DFT results

tetragonal Pd3AgCu2 in P4/mmm, tetragonal
functional: PET-OMAD-S (machine-learned potential)
lowest optical phonon at the zone centre (negative if imaginary): 89.16 cm⁻¹